Simulation summary

B on C's site next to interstitial F in 4H-SiC in P63mc (4H polytype, charge +1, Cs symmetry, local vibrational mode: the 2nd highest of 2, in a phonon gap) was studied in r2SCAN, where its fractional contribution of the defect's fluorine atom to the kinetic energy of the mode equals 0.27, its fractional contribution of the defect's boron atom to the kinetic energy of the mode equals 0.17, its kinetic energy distribution (KED) fraction for one silicon atom 1.92 Å from the defect's boron equals 0.12, its kinetic energy distribution (KED) fraction for one silicon atom 1.67 Å from the defect's fluorine equals 0.10, its kinetic energy distribution (KED) fraction for one silicon atom 1.91 Å from the defect's boron equals 0.06 and its angle of the mode eigenvector to the crystallographic c axis at the defect's fluorine atom equals 2 deg.
Within r2SCAN, the S_As–C_As pair in zinc-blende GaAs (charge 0, Cs symmetry, local vibrational mode: the 3rd highest of 3, mainly a stretch of Ga-C) is found to have a fractional contribution of the defect's carbon atom to the kinetic energy of the mode of 0.94, a kinetic energy distribution (KED) fraction for one gallium atom 2.07 Å from the defect's carbon of 0.04 and an angle between ⟨111⟩ and the displacement of the defect C atom of 6 deg.
Within r2SCAN, In on Sn's site next to N on O's site in rutile SnO2 in P42/mnm (charge +4, C1 symmetry, local vibrational mode: the 2nd highest of 4, mainly a stretch of O-N) is found to have a fractional contribution of the defect's nitrogen atom to the kinetic energy of the mode of 0.65, a mode kinetic energy fraction on O at 1.28 Å from the defect's N of 0.28, a mode kinetic energy fraction on O at 1.26 Å from the defect's N of 0.06 and an angle of the mode eigenvector to the crystallographic c axis at the defect's nitrogen atom of 38 deg.
C on S's site in 2H-WS2 in P63/mmc (2H polytype, at the measured lattice, charge -1, C3v symmetry, local vibrational mode: the highest of 2, 2-fold degenerate) was studied in r2SCAN, where its fractional contribution of the defect's carbon atom to the kinetic energy of the mode equals 0.96.
Within r2SCAN, S on N's site next to a vacancy of Ga in wurtzite GaN in P63mc (charge -1, C1 but nearly Cs symmetry, local vibrational mode: the 4th highest of 4, in a phonon gap) is found to have a fractional contribution of the defect's sulfur atom to the kinetic energy of the mode of 0.37, a squared amplitude of the normalised mass-weighted eigenvector on a Ga atom 2.26 Å from the defect S, larger of 2 such values of 0.21, a fraction of the mode's kinetic energy on a Ga atom 2.26 Å from the defect's S atom (smaller fraction of 2 such atoms) of 0.09, a kinetic energy distribution (KED) fraction for one gallium atom 2.24 Å from the defect's sulfur of 0.06 and an angle of the mode eigenvector to the crystallographic c axis at the defect's sulfur atom of 79 deg.
The V_P–Si_In pair in cubic InP in No. 216 (charge 0, Cs symmetry, local vibrational mode: the 6th highest of 6, in a phonon gap) was studied in r2SCAN, where its fractional contribution of the defect's silicon atom to the kinetic energy of the mode equals 0.29, its squared amplitude of the normalised mass-weighted eigenvector on a P atom 2.36 Å from the defect Si, larger of 2 such values equals 0.10, its fraction of the mode's kinetic energy on a P atom 2.36 Å from the defect's Si atom (smaller fraction of 2 such atoms) equals 0.10, its squared amplitude of the normalised mass-weighted eigenvector on a nearby In atom (highest value among 3 such atoms) equals 0.07, its fraction of the mode's kinetic energy on a nearby In atom (2nd largest contribution among 3 such atoms) equals 0.07 and its fractional contribution of a nearby indium atom to the kinetic energy of the mode (3rd highest of 3 such contributions) equals 0.06.
Within r2SCAN, the Hᵢ–V_O pair in ZrSiO₄ in No. 141 (charge -3, C1 symmetry, local vibrational mode: the 2nd highest of 3) is found to have a fractional contribution of the defect's hydrogen atom to the kinetic energy of the mode of 0.97 and an angle of the mode eigenvector to the crystallographic c axis at the defect's hydrogen atom of 67 deg.
Within r2SCAN, the Si_In–Be_Ga pair in CuAu-I ordered In₀.₅Ga₀.₅As in No. 115 (In and Ga in alternate (001) planes (the real alloy is mostly random), charge 0, C1 symmetry, local vibrational mode: the 2nd highest of 6) is found to have a fractional contribution of the defect's beryllium atom to the kinetic energy of the mode of 0.92, a mode kinetic energy fraction on As at 2.30 Å from the defect's Be of 0.02 and an angle of the mode eigenvector to the crystallographic c axis at the defect's beryllium atom of 78 deg.
Within r2SCAN, the Si_Al–O_As pair in zinc-blende AlAs in No. 216 (charge 0, C3v symmetry, local vibrational mode: the 8th highest of 8, 2-fold degenerate, in a phonon gap) is found to have a fraction of the mode's kinetic energy on an Al atom 1.90 Å from the defect's O (largest fraction among 3 such atoms) of 0.13, a fractional contribution of the defect's oxygen atom to the kinetic energy of the mode of 0.13, a fraction of the mode's kinetic energy on an Al atom 1.90 Å from the defect's O (2nd largest fraction among 3 such atoms) of 0.13, a kinetic energy distribution (KED) fraction for the 3rd most contributing of 3 Al atoms located 1.90 Å from the defect O of 0.13, a squared amplitude of the normalised mass-weighted eigenvector on a nearby As atom (highest value among 3 such atoms) of 0.05 and a fraction of the mode's kinetic energy on a nearby As atom (2nd largest contribution among 3 such atoms) of 0.05.
Within r2SCAN, the Ga_Al–B_Al pair in wurtzite AlN (charge 0, Cs symmetry, local vibrational mode: the only one, mainly a stretch of N-B, in a phonon gap) is found to have a fractional contribution of the defect's boron atom to the kinetic energy of the mode of 0.18, a mode kinetic energy fraction on N at 1.66 Å from the defect's B of 0.15, a mode kinetic energy fraction on N at 1.67 Å from the defect's B of 0.13 and a mode kinetic energy fraction on N at 1.69 Å from the defect's B of 0.02.
The Ti_Zr–N_O pair in monoclinic ZrO₂ in No. 14 (charge +4, at a 3-fold site of O, C1 symmetry, local vibrational mode: the 2nd highest of 2, an asymmetric O-N-O stretch) was studied in r2SCAN, where its fractional contribution of the defect's nitrogen atom to the kinetic energy of the mode equals 0.61, its mode kinetic energy fraction on O at 1.39 Å from the defect's N equals 0.23 and its mode kinetic energy fraction on O at 1.34 Å from the defect's N equals 0.11.
Within r2SCAN, the N_O–N_O pair in B4 ZnO (charge -1, Cs symmetry, local vibrational mode: the highest of 3, shared by the defect's N and N) (remark: may lie within the host's longitudinal optical band) is found to have a modal KE fraction on the defect N with the smaller d_min(N–Zn) of 0.53, a modal KE fraction on the defect N with the larger d_min(N–Zn) of 0.26, a kinetic energy distribution (KED) fraction for one zinc atom 1.92 Å from the defect's nitrogen of 0.03, a kinetic energy distribution (KED) fraction for one zinc atom 1.93 Å from the defect's nitrogen of 0.02 and an angle between the c axis and the displacement of the defect N atom with the shorter nearest-Zn distance of 88 deg.
Within r2SCAN, the Si_La–Al_La pair in hexagonal La₂O₃ in No. 164 (charge -1, C1 symmetry, local vibrational mode: the 7th highest of 7, mainly a stretch of O-Si) (remark: the structure may be metastable in r2SCAN; may lie within the host's longitudinal optical band) is found to have a mode kinetic energy fraction on O at 1.78 Å from the defect's Si of 0.41, a fractional contribution of the defect's silicon atom to the kinetic energy of the mode of 0.26, a mode kinetic energy fraction on O at 1.72 Å from the defect's Si of 0.03 and an angle of the mode eigenvector to the crystallographic c axis at the defect's silicon atom of 59 deg.
The P_Si–B_Si pair in hafnon (HfSiO₄) (charge 0, Cs symmetry, local vibrational mode: the 3rd highest of 6, in a phonon gap) was studied in r2SCAN, where its fractional contribution of the defect's boron atom to the kinetic energy of the mode equals 0.78, its mode kinetic energy fraction on O at 1.51 Å from the defect's B equals 0.02 and its angle of the mode eigenvector to the crystallographic c axis at the defect's boron atom equals 10 deg.
The Oᵢ–B_Ge pair in zinc-blende Si₀.₅Ge₀.₅ (an ordered alloy, charge -1, Cs symmetry, local vibrational mode: the 10th highest of 11, in a phonon gap) was studied in r2SCAN, where its kinetic energy distribution (KED) fraction for one silicon atom 2.11 Å from the defect's boron equals 0.28, its squared amplitude of the normalised mass-weighted eigenvector on a Si atom 2.10 Å from the defect B, larger of 2 such values equals 0.13, its fraction of the mode's kinetic energy on a Si atom 2.10 Å from the defect's B atom (smaller fraction of 2 such atoms) equals 0.12, its fractional contribution of the defect's boron atom to the kinetic energy of the mode equals 0.12 and its fractional contribution of the defect's oxygen atom to the kinetic energy of the mode equals 0.02.
Within r2SCAN, the Hᵢ–F_O pair in HfO₂ in No. 29 (charge -2, at a 3-fold site of O, C1 symmetry, local vibrational mode: the 2nd highest of 3) is found to have a fractional contribution of the defect's hydrogen atom to the kinetic energy of the mode of 0.97.
Within r2SCAN, P_Ga in zinc-blende GaP (charge 0, C3v symmetry, local vibrational mode: the highest of 3, 2-fold degenerate) is found to have a fractional contribution of the defect's phosphorus atom to the kinetic energy of the mode of 0.50, a highest proportion of the mode's vibrational kinetic energy localised on any one of the 3 P neighbours 2.23 Å from the P of the defect of 0.15, an E_kin(atom)/E_kin(mode) for P at 2.23 Å from the defect P (rank 2 of 3 such atoms, largest share first) of 0.15 and a proportion of the mode's vibrational kinetic energy localized on one P neighbor 2.23 Å from the P of the defect (3rd highest of 3 such neighbors) of 0.15.
The Mnᵢ–B_Si pair in diamond cubic Si (charge 0, Cs but nearly C3v symmetry, local vibrational mode: the highest of 3) was studied in r2SCAN, where its fractional contribution of the defect's boron atom to the kinetic energy of the mode equals 0.87, its kinetic energy distribution (KED) fraction for one silicon atom 2.08 Å from the defect's boron equals 0.10 and its angle between ⟨111⟩ and the displacement of the defect B atom equals 3 deg.
The Cᵢ–Sn_C pair in cubic diamond (C) (charge +1, Cs symmetry, local vibrational mode: the 4th highest of 4 found about its light atoms, mostly of atoms other than the defect's C) was studied in r2SCAN (remark: the defect has a further local mode, which wasn't calculated), where its proportion of the vibrational mode's kinetic energy localised on one carbon atom 1.34 Å from the defect's carbon equals 0.24, its proportion of the vibrational mode's kinetic energy localised on one carbon atom 1.37 Å from the defect's carbon equals 0.19, its proportion of the vibrational mode's kinetic energy localised on one carbon atom 1.31 Å from the defect's carbon equals 0.09, its kinetic energy fraction of the mode localized on a C atom near the defect equals 0.06 and its fractional contribution of the defect's carbon atom to the kinetic energy of the mode equals 0.02.
Within r2SCAN, the O_N–B_Si pair in sinoite (Si₂N₂O) (charge 0, C1 symmetry, local vibrational mode: the highest of 2, mainly a stretch of O-B) (remark: may lie within the host's longitudinal optical band) is found to have a fractional contribution of the defect's boron atom to the kinetic energy of the mode of 0.45, a mode kinetic energy fraction on O at 1.38 Å from the defect's B of 0.26 and a mode kinetic energy fraction on N at 1.48 Å from the defect's B of 0.02.
The Hᵢ–Hf_Al pair in rhombohedral perovskite LaAlO₃ (charge 0, C1 symmetry, local vibrational mode: the highest of 3 found about its light atoms, mainly a stretch of Hf-H) was studied in r2SCAN, where its fractional contribution of the defect's hydrogen atom to the kinetic energy of the mode equals 0.98 and its angle of the mode eigenvector to the crystallographic c axis at the defect's hydrogen atom equals 33 deg.
Within r2SCAN, B on Mg's site next to B on Mg's site in MgO in Fm-3m (charge -1, C2v symmetry, local vibrational mode: the highest of 5, shared by the defect's B and B) is found to have a fraction of the mode's kinetic energy on one of the two B atoms of the defect of 0.47, a modal KE fraction on the other defect B of 0.47, a mode kinetic energy fraction on O at 1.45 Å from the defect B atom (higher value of 2 such neighbors) of 0.02, a proportion of the vibrational mode's kinetic energy carried by an O neighbour 1.45 Å away from the B of the defect (lesser share of 2 such neighbours) of 0.02 and an angle of the mode eigenvector to a ⟨110⟩ axis at one of the defect's two boron atoms of 5 deg.